Simulation summary

crystal, space group, system, functional, result
silver metavanadate (AgVO3), Fd-3m, -, DFT-r2SCAN, Poisson's ratio νH in the Hill approximation 0.361; polycrystalline longitudinal elastic wave velocity vl 6.338 km/s; isotropic aggregate VS 2.953 km/s; Debye temperature derived from elastic moduli 432.6 K
In3AlN4, Pm, -1.5% uniaxial strain along [010], GFN1-xTB (tight binding), volume per atom 16.0 Å³/atom